Within r2SCAN+U, NaMnMoF6 [P-31c] is found to have an occupation n_3d per Mn atom of 5.1, a manganese 3d band centre (filled states only, valence band top at zero) of -1.95 eV, an occupation n_4d per Mo atom of 3.8, a molybdenum 4d band centre (filled states only, valence band top at zero) of -2.51 eV, an occupation n_2p per F atom of 5.7 and a fluorine 2p band centre (filled states only, valence band top at zero) of -4.43 eV. Mg8Sn2Bi [C2/m] was studied in r2SCAN meta-GGA, where its occupation n_5s per Sn atom equals 1.8, its occupied Sn 5s band centre relative to E_F equals -7.63 eV, its occupation n_5p per Sn atom equals 4.2, its occupied Sn 5p band centre relative to E_F equals -2.78 eV, its occupation n_6s per Bi atom equals 1.9 and its occupied Bi 6s band centre relative to E_F equals -11.46 eV. BaP [P-62m] was studied in r2SCAN+rVV10, where its occupation n_5p per Ba atom equals 6.0, its barium 5p band centre (filled states only, valence band top at zero) equals -13.14 eV, its occupation n_3p per P atom equals 4.5 and its phosphorus 3p band centre (filled states only, valence band top at zero) equals -1.76 eV. ScTi2Ir2 [Cmcm] was studied in r2SCAN meta-GGA, where its occupation n_3d per Sc atom equals 1.9, its occupied Sc 3d band centre relative to E_F equals -2.75 eV, its occupation n_3d per Ti atom equals 2.9, its occupied Ti 3d band centre relative to E_F equals -2.29 eV, its occupation n_5d per Ir atom equals 8.0 and its occupied Ir 5d band centre relative to E_F equals -3.63 eV. La2IrZn2 [C2/m] was studied in r2SCAN meta-GGA, where its occupation n_3d per Zn atom equals 9.9 and its occupied Zn 3d band centre relative to E_F equals -7.31 eV. Within r2SCAN meta-GGA, Ho4Ni10Ga21 [C2/m] is found to have an occupation n_4p per Ga atom of 2.2 and an occupied Ga 4p band centre relative to E_F of -3.87 eV. Within r2SCAN meta-GGA, La3Rh2 [R-3] is found to have an occupation n_5d per La atom of 2.1, an occupied La 5d band centre relative to E_F of -2.03 eV, an occupation n_4f per La atom of 0.2, an occupied La 4f band centre relative to E_F of -1.88 eV, an occupation n_4d per Rh atom of 8.4 and an occupied Rh 4d band centre relative to E_F of -2.43 eV. Within r2SCAN meta-GGA, Sc2Ni3RhSi4 [P-4m2] is found to have an occupation n_3d per Sc atom of 1.9, an occupied Sc 3d band centre relative to E_F of -2.35 eV, an occupation n_3d per Ni atom of 8.9, an occupied Ni 3d band centre relative to E_F of -2.75 eV, an occupation n_4d per Rh atom of 8.4 and an occupied Rh 4d band centre relative to E_F of -3.63 eV.